DFT results

* reaction 3 Rh(C2H4)2Cp(g) + 4 SiH3CH3(g) → Rh3Si4(s) + 3 CpH(g) + 8 C2H4(g) + 13/2 H2(g): ωB97M(2) with measured sublimation enthalpies and rev-vdW-DF2's formation energy of the solid (remark: the same calculation in ωB97M-V missed its lab check) reaction enthalpy at 298 K -0.62 eV
* 4H-SiC (space group P63mc), Be on C's site, on the quasi-cubic site of C, net spin 0 μB at charge +2 and 1 μB at charge +1, in a metastable form at charge +1: r²SCAN (remark: it has rearranged away from the named sites; one charge is never the lowest (negative U); such values missed their lab check) relaxation energy (charge +2, from the geometry of charge +1) 0.50 eV, Huang Rhys factor (charge +2, from the geometry of charge +1) 12, effective phonon energy (charge +2, along the +2/+1 configuration coordinate) 37 meV, relaxation energy (charge +1, from the geometry of charge +2) 0.48 eV, Huang Rhys factor (charge +1, from the geometry of charge +2) 12, effective phonon energy (charge +1, along the +2/+1 configuration coordinate) 36 meV
* a-Si₃N₄ surface bearing 4.3 NH₂ groups and 4.3 NH groups per nm², reaction [C2H3O2]* + Hf(MeCp)2Me2 → Me* + [C2H3O2]Hf(MeCp)2Me (Hf(MeCp)2Me2 = dimethylbis(methylcyclopentadienyl)hafnium) at a full inhibitor layer of acetic acid (bound by AcOH + NH2* → C2H3O2* + NH3; 4.3 per nm²), less one molecule per cell,, lateral cell area: 1.16 nm²: r²SCAN+rVV10 (remark: not checked against measurements; crowded by its periodic images; from a constrained structure, not a true saddle; its edge-sharing tetrahedra may be unusually reactive; one patch of a glass that a learned potential made; the slab has a lower form) activation barrier (from the adsorbed state) 1.75 eV
* Ru (space group P63/mmc), Ni on Ru's site: RPBE on r²SCAN geometries (remark: not checked against measurements) solution energy (against bulk Ni) 0.38 eV
* fragmentation of adsorbed SiH₄ into adsorbed SiH₃ and one hydrogen adatom on the Si-terminated (111) face of C54 TiSi₂ precovered with bromine at an areal density of 8.8 atoms/nm², simulation cell of 1.36 nm² in the surface plane: RPBE//rev-vdW-DF2 (remark: the surface itself rearranges; an adsorbed state may be short-lived; the layer has a lower arrangement that the search missed; the barrier may be too high, as the path starts above the reactants' lowest state; counts from the reactant's rearranged layer; the top may be too high, as its layer is in a higher form than the reactant's; the search may have missed a lower arrangement of the layer; may include a further rebuilding of the surface; the layer is metastable) reverse activation barrier from the separately adsorbed products 1.27 eV
* interstitial H in amorphous Ga-Zn oxide (Ga:Zn = 1:1), 162-atom sample no. 4: HISS (remark: a learned potential made the glass; not checked against measurements) transition level below conduction band (+1/-1, between each charge's most stable site, counting only the hydride at -1) 0.03 eV, transition level below conduction band (+1/-1, between each charge's most stable site) 0.03 eV
* CH₃CHCH* → CH₃CCH* + H* step on the Al-terminated γ-TiAl(110) slab: harmonic transition-state theory on r²SCAN+rVV10//rev-vdW-DF2 (remark: the same calculation in rev-vdW-DF2 missed its lab check on barriers; the saddle is mainly another motion than the bond's breaking; the slab's lower magnetic state isn't used) log10 of the forward rate constant in s⁻¹ (200 °C) 7.8, log10 of the forward rate constant in s⁻¹ (300 °C) 8.7, log10 of the forward rate constant in s⁻¹ (400 °C) 9.3, log10 of the backward rate constant in s⁻¹ (300 °C, per site at unit coverages) 1.7
* SiOCH, modeled as methylated amorphous SiO₂ with 2.8 Si-CH₃ and 1.4 OH per nm², reaction [C2H3O2]* + Ru(chd)(CO)3 → [C2H3O2]Ru(chd)(CO)2* + CO (Ru(chd)(CO)3 = tricarbonyl(1,3-cyclohexadiene)ruthenium) at a full inhibitor layer of acetic acid (bound by AcOH + OH* → C2H3O2* + H2O; 0.7 per nm²), surface cell area 1.45 nm², p = 10 Pa: transition-state theory on rev-vdW-DF2//r²SCAN+rVV10 (remark: not checked against measurements; an unconfirmed saddle; one patch of a glass that a learned potential made; the slab may have a lower form; with estimated vibrations) log10 of the net rate per site in s⁻¹, ignoring competing reactions (150 °C) -17.7, log10 of the net rate per site in s⁻¹, ignoring competing reactions (250 °C) -14.4, log10 of the net rate per site in s⁻¹, ignoring competing reactions (350 °C) -12.1
* a free-standing (101) film of 8 cation layers cut from polar orthorhombic (Pca21) HfO2, polar axis c, with 1 × (OH⁻ added on the positive face and H⁺ added on the negative face) per 36 Å² cell: LDA on r²SCAN+rVV10 geometries (remark: not checked against measurements) surface energy (mean of both faces, relative to the crystal and free H2O at 0 K) 1.41 J/m2, energy relative to the bulk monoclinic (P21/c) phase and free H2O at 0 K 449.2 meV per cation, energy of the crystal that it was cut from relative to the bulk monoclinic (P21/c) phase 48.6 meV per cation, energy change from the bare film (per pair of charges put on the faces, taking up H2O, negative if favorable) -3.613 eV
* zinc-blende InAs (space group F-43m), C on As's site, with the pure elements as reservoirs: rev-vdW-DF2 with HSE06 band edges (remark: not checked against measurements) formation energy with Fermi level in mid gap 3.00 eV, most stable charge with Fermi level in mid gap -1 e
* zircon-type ZrSiO₄, Liᵢ defect, Δμ_i = 0 for all elements, relative to the elemental phases: HSE (remark: a lower state may be missing; not checked against measurements) formation energy with Fermi level in mid gap -1.34 eV, most stable charge with Fermi level in mid gap 1 e, formation energy with Fermi level at valence band top (charge +1) -4.56 eV, formation energy with Fermi level at valence band top (charge 0) 1.21 eV
* polar orthorhombic Hf₀.₅Zr₀.₅O₂ with Ce substituting for 6.25% of the cations, (111) growth plane, 0% biaxial strain, disorder represented by a single quasi-random Hf₁₅Zr₁₅Ce₂O₆₄ supercell: r²SCAN (remark: not checked against measurements) theoretical band gap (counting any defect levels) 2.33 eV
* CoSn-type RhPb, structure optimized with r2SCAN: HSE mean Fermi velocity 10.3 ×10⁵ m/s
* Li adatom on free-standing 1H-MoS₂ monolayer with a θ = 21.8° 5-7 tilt GB featuring Mo-Mo bonds, as-landed position, N_sheet = 120 with PBC: r²SCAN+rVV10 (remark: the cell has a second, opposite boundary) highest filled level relative to the vacuum (on the atom's side) -5.27 eV, lowest empty level relative to the vacuum (on the atom's side) -5.12 eV
* SiHF₃* → SiHF₂* + F* step on the Ni-terminated δ-Ni₂Si(100) slab (axes b < a < c): rev-vdW-DF2 (remark: this method missed its lab check; it probably has a faster way to split) activation barrier from the adsorbed reactant 0.78 eV, energy of the transition state relative to the gas-phase reactant -0.27 eV
* clean TiN (100) facet, reaction MoF6 → MoF5* + F* at a full inhibitor layer of 3-hexyne (bound by hexyne → C6H9* + ½ H2; 2.8 per nm²), less one molecule per cell,, lateral cell area: 1.78 nm²: r²SCAN+rVV10 (remark: an unconfirmed saddle; its electronic state is in doubt) Bader charge of the reacting Ti atom at the transition state 1.92 e, Bader charge of the reacting Mo atom at the transition state 2.17 e, Bader charge of the reacting F atom at the transition state -0.73 e
* H-terminated Si₀.₅Ge₀.₅(100)-(2×1) surface with one H per dimer atom, etch step (*Ge)2(*SiH)GeH + HCl(g) → (*Ge)2(*SiH)GeCl + H2(g) (HCl replacing H), lateral cell area of 1.22 nm²: r²SCAN+rVV10 (remark: one random arrangement of the alloy) length of the new Ge-Cl bond in the product 2.19 Å
* reaction CH₃CH(CH₂)NC(CH₃)NCH(CH₃)CH₃* + O* → CH₃CH(CH)NC(CH₃)NCH(CH₃)CH₃* + OH* on the Co(0001) surface: rev-vdW-DF2 (remark: not checked against measurements) reaction energy (each species adsorbed separately) 0.23 eV
* amorphous InGaZnO4, Zn atom (bonded to 4 O; 3.27 Å from the defect) at an O vacancy holding two H (charge 0; as two H on metals; the missing O was bonded to 2 Ga and 1 Zn; nearest metals Ga at 1.9 Å, Zn at 2.1 Å, Ga at 2.5 Å, Ga at 3.1 Å and Zn at 3.4 Å): r²SCAN (remark: not checked against measurements; a learned potential made the glass; with the core hole its sign may differ) initial-state Zn 1s binding-energy shift (relative to its element's mean in the defect-free film) -0.34 eV, initial-state Zn 1s binding-energy shift (relative to the same atom without the defect) -0.08 eV
* polar o-HfO₂ with 6.25% of the cations replaced by Al and 1.56% of the O sites left vacant as compensation, in-plane cell vectors of the polar phase's (111) plane scaled by 0% biaxial strain, own orientation of lowest energy, one special quasi-random Hf₃₀Al₂O₆₃ cell: r²SCAN (remark: not checked against measurements) shortest edge of the pseudocubic cell 5.009 Å, middle edge of the pseudocubic cell 5.038 Å, longest edge of the pseudocubic cell 5.250 Å
* reaction H₂* + O* → OH* + H* on Al-terminated RuAl(100): harmonic transition-state theory on r²SCAN+rVV10//rev-vdW-DF2 (remark: the same calculation in rev-vdW-DF2 missed its lab check on barriers) log10 of the forward rate constant in s⁻¹ (200 °C, per site at unit coverages) 7.7, log10 of the forward rate constant in s⁻¹ (300 °C, per site at unit coverages) 7.9, log10 of the forward rate constant in s⁻¹ (400 °C, per site at unit coverages) 8.1, log10 of the backward rate constant in s⁻¹ (300 °C, per site at unit coverages) 7.9
* SiO₂/4H-SiC (polar faces, model 4), Si atom (bonded to 4 C at 1.83 to 1.90 Å; 1.8 Å from the defect's centre; 1.4 Å into the 4H-SiC from the interface at the C face (000-1) of 4H-SiC) at a C dangling bond (backed by three Si) (charge 0; spin moment 1 μB; 1.0 Å into the 4H-SiC from the interface at the C face (000-1) of 4H-SiC) in a stack: HSE06 ΔSCF (remark: atoms' shifts narrowly missed their lab check; one small model of the interface; the mean of any spin-split line; the frozen core made Si's shifts 12% too large in test molecules) core-level Si 2p binding-energy shift (relative to the same atom without the defect) -0.02 eV
* amorphous Si₂N₂O surface model with NH₂, OH and NH groups at respective areal densities of 1.7, 3.4 and 3.4 nm⁻², reaction N-H* + BCl3 → N-BCl2* + HCl, lateral cell area: 1.18 nm²: rev-vdW-DF2//r²SCAN+rVV10 (remark: not checked against measurements; its edge-sharing tetrahedra may be unusually reactive; one patch of a glass that a learned potential made; the slab has a lower form) reaction energy (from the separated reactants to the separated products) -0.40 eV
* aqueous HF₂⁻ etch step on SiN_x (cage cluster Si₄(NH)₆, Si-N bond broken at corner Si(NH₂)-NH, other corners H-passivated), 1 M etchant, 3 more waters treated explicitly, associative channel: r²SCAN-D4/SMD//B3LYP-D4 (remark: this method missed its lab check; in ωB97M-V/SMD it lies below a neighboring minimum, so is no barrier from that side) Gibbs energy of the second transition state relative to the separated reactants (Si-N breaks, 25 °C) -23.3 kJ/mol
* non-crystalline In–Ga–Zn oxide with [In]:[Ga]:[Zn] = 4:1:1, Zn atom (bonded to 5 O at 1.94 to 2.28 Å), melt-quench model no. 1, without defects: LAK on r²SCAN geometries (remark: such values missed their lab check; a learned potential made the glass) quadrupole coupling C_Q of ⁶⁷Zn -33.0 MHz
* bare Si(100), with buckled dimers (p(2×2)), Cl atom (in Cl4Ta; bonded to Ta; one of 3 alike) of reacted TaCl5 (split into Cl4Ta (on Si) and Cl (on Si)), coverage 0.85 per nm²: r²SCAN ΔSCF on r²SCAN+rVV10 geometries (remark: not checked against measurements; other products may be lower) initial-state part of the Cl 2p3/2 shift (relative to Cl bonded to Ta in gaseous TaCl5, the mean over its unlike such atoms) 0.15 eV
* gaseous Ru(NH2)3⁺, cation of: triamidoruthenium: ωB97M-V//ωB97X-D3(BJ) (remark: a ground state's spin is unsure) ground-state spin multiplicity 1
* wurtzite GaN co-doped with Ca (16.7% of cation sites) and Ti (16.7% of cation sites), (0001) growth plane, 0% biaxial strain, disorder represented by a single quasi-random Ga₃₂Ca₈Ti₈N₄₈ supercell: LDA (remark: the same calculation in HSE06 missed its lab check) theoretical band gap (counting any defect levels) 1.43 eV
* the reaction CHCHCHC* → CCHCHC* + H* on Al/Ir-terminated IrAl(110): RPBE//rev-vdW-DF2 activation barrier from the adsorbed reactant 0.45 eV
* gallium nitride, Tiᵢ defect, M_tot = 1 μ_B at q = +3, M_tot = 2 μ_B at q = +2: HISS + one-dimensional multiphonon theory with HSE06 coupling (remark: one vibration describes it poorly; depends on where the coupling is taken; such values missed their lab check badly, and real capture can be far faster) direct multiphonon capture cross-section at 300 K (electron capture at charge +3) 2.4e-16 cm²
* CH₂C(CH)C(CH₂)CH₂* dissociation to CH₂C(CH₂)C(CH)CH* + H* over the Ru/Si-terminated CsCl-type RuSi(110) slab: optB88-vdW//rev-vdW-DF2 (remark: not checked against measurements; the surface itself rearranges) reaction energy (each species adsorbed separately) 0.01 eV
* bare (101̄0)-oriented wurtzite ZnO surface, etch step CF4(g) → CF3 (on 1 O) + F (on 2 Zn) (CF4 breaking its C-F bond), periodic slab with a lateral area of 1.34 nm²: r²SCAN+rVV10 zero-point correction to the activation barrier (from the adsorbed state) -0.05 eV, zero-point correction to the transition-state energy (relative to the separated reactants) -0.03 eV, zero-point correction to the adsorption energy before reaction 0.01 eV, zero-point correction to the reaction energy (from the separated reactants to the product) 0.00 eV